Simulation summary

solid W(C2HF2N)(CO)5 (C2HF2N has SMILES [C-]#[N+]C(F)F), hypothetical P-1 molecular crystal with 2 formula units in the primitive cell, packing taken from the Cr analog by PBE0-D4//rev-vdW-DF2 (remark: the same calculation in rev-vdW-DF2 missed its lab check on differences between like compounds; melting and decomposition are ignored; this method overstates metal-organics' vapor pressures, on average over tenfold; a very soft mode may overstate the entropy and pressure) -> decimal logarithm of the saturated vapour pressure in Pa at -50 °C -1.4, decimal logarithm of the saturated vapour pressure in Pa at 0 °C 2.3, decimal logarithm of the saturated vapour pressure in Pa at 25 °C 3.7, decimal logarithm of the saturated vapour pressure in Pa at 50 °C 4.9, T_subl at p_sat = 1 Torr 270 K
amorphous indium gallium zinc oxide with an atomic ratio of In:Ga:Zn = 4:1:1, O atom (bonded to 3 In; 3.99 Å from the defect) at interstitial H (charge +1; as a hydroxyl; nearest metals In at 2.3 Å, In at 2.6 Å, Zn at 2.6 Å, In at 2.6 Å and In at 2.8 Å) by DFT-r2SCAN (remark: such values missed their lab check; a learned potential made the glass) -> oxygen-17 quadrupolar coupling C_Q 5.23 MHz, quadrupolar asymmetry parameter ηQ 0.28
surface reaction CHCHCHCHC_ads → CCHCHCHC_ads + H_ads on single-crystal Co(0001) by rev-vdW-DF2 -> breaking C-H bond distance at the TS 1.60 Å, ν‡ (magnitude of the imaginary frequency, fixed slab) 736 cm⁻¹, Q_ads^TS (Bader, net) -1.01 e, zero-point vibrational energy correction to the forward reaction barrier -0.11 eV
CH3CH2OH* → CH3CH2O* + H* on Ir(111) precovered with 11.6 F/nm², cell cross-section 1.03 nm^2 by RPBE//rev-vdW-DF2 (remark: not checked against measurements) -> ΔE_rxn (species adsorbed separately) 0.62 eV
Y3Pd2Si3 (Cmcm), r2SCAN structure, axes a < b < c by r2SCAN + Boltzmann transport with a constant relaxation time (remark: this method missed its lab check on Hall coefficients for a constant mean free path; so anisotropic that a polycrystal's value can lie far from the mean) -> ordinary RH (B ∥ a, B → 0, 295 K) -8.39 ×10⁻¹⁰ m³/C, ordinary low-field Hall coefficient RH for B ∥ b at 295 K (negative for electrons) 7.36 ×10⁻¹⁰ m³/C, 295 K low-field ordinary Hall coefficient (B along c, electrons negative, holes positive) 10.2 ×10⁻¹⁰ m³/C, ordinary Hall effect (OHE) coefficient averaged over orientations at 295 K (weak field, negative for electrons) 3.04 ×10⁻¹⁰ m³/C
MoCl4 adsorbed on Mo(110) with a precoverage of 7.1 NH nm⁻², cell cross-section 1.12 nm^2 by rev-vdW-DF2 (remark: this method missed its lab check on clean surfaces; the layer rearranges into a higher form than its reference, and a lower one may exist; it may split as it lands; the layer has a lower arrangement that the search missed; the search may have missed a lower arrangement of the layer) -> Ead (negative = bound) -4.90 eV
Ru(0001)/a-Al2O3/Ru(0001), Al atom (bonded to 5 O at 1.80 to 1.91 Å; 3.9 Å into the amorphous Al2O3 from the electrode's outer plane) in a stack by r2SCAN ΔSCF (remark: atoms' shifts narrowly missed their lab check; one small model of the interface; the stack has a lower, rebuilt form; the shift's zero is unsure by a few tenths of an eV; the frozen core made Al's shifts 12% off in test molecules) -> Al 2p CLS vs. mean BE in a-Al2O3 at 3–5.5 Å from the metal -0.31 eV
gas-phase reaction MoI4 → MoI3 + I by r2SCAN-D4//PBE0-D3(BJ) (remark: not checked against measurements) -> ΔH_rxn at 298 K 237.3 kJ mol⁻¹
wurtzite OZn (P6_3mc), interstitial Cu diffusion, path: the lowest for long-range travel within one plane, charge +1 by DFT-r2SCAN (remark: not checked against measurements) -> migration barrier 0.47 eV
BCl6Sc4 (Pbam), r2SCAN-relaxed structure, c < a < b by DFT-PBEsol -> G/A (ballistic) across (001) 0.257 ×10¹⁵ S/m², G/A (ballistic) across (100) 0.0439 ×10¹⁵ S/m², G/A (ballistic) across (010) 0.0474 ×10¹⁵ S/m², G/A (ballistic) across (110) 0.0515 ×10¹⁵ S/m², G/A (ballistic) across (101) 0.247 ×10¹⁵ S/m², G/A (ballistic) across (011) 0.248 ×10¹⁵ S/m²
the gas-phase ion-pair formation e⁻ + POCl → PO⁺ + Cl⁻ + e⁻ by B2GP-PLYP-D3(BJ)//ωB97X-D3(BJ) (remark: not checked against measurements) -> thermodynamic energy threshold E_thr at 0 K 8.53 eV
PhSH adsorbed on hydroxylated monoclinic HfO2(-111), with 2.3 terminal OH and 2.3 bridging OH per nm², undissociated, 0.76 molecules/nm² by r2SCAN+rVV10 -> net Bader charge of the adsorbate 0.04 e, vacuum level shift ΔE_vac due to adsorption -0.20 eV
bare Cu(111) slab, Ge atom (bonded to 3 Cu of the surface) of reacted GeI4 (split into GeI (on Cu) and 3 × I (on Cu)), areal coverage of 1.14 per square nanometer by r2SCAN on r2SCAN+rVV10 geometries (remark: other products may be lower) -> ground-state q_Bader(Ge) 0.30 e, Bader atomic charge q(Ge) in the core-hole final state, hole charge counted 0.00 e, Bader electrons gained by the adsorbate upon core-hole creation (overestimates the charge transfer) 1.22
α-cristobalite SiO2(101) with 4.9 Si-H per nm², reaction HfCl4 → HfCl3* + Cl* (opening one of the surface's Si-O bonds), 1.63 nm² cell by ωB97M-V//r2SCAN+rVV10 (remark: r2SCAN+rVV10 missed its lab check on barriers) -> energy barrier with respect to the adsorbed state 1.44 eV, apparent activation energy relative to the separated reactants 1.00 eV
hexagonal GaN, complex of P substituting for N and a F interstitial, charge 0, spin 1/2, about Cs symmetry, nucleus: Ga with 3 N at 1.92 to 1.95 Å, 1 F at 2.11 Å and 1 P at 2.35 Å, 2.35 Å from the atom with the most spin by PBEsol on HSE06 geometries (remark: this charge is never the stable one; the isotropic part lacks core polarization) -> isotropic hf interaction constant a of ⁶⁹Ga 25.7 MHz, b(⁶⁹Ga) (axial hf term, A∥ = a + 2b) 18.5 MHz
an isolated pair of neutral Sc and Ni atoms, lowest electronic state found, relative to the separate atoms by scalar-relativistic Hartree-Fock (remark: not checked against measurements) -> interaction energy ΔE_int at 1.8 Å 4.836 eV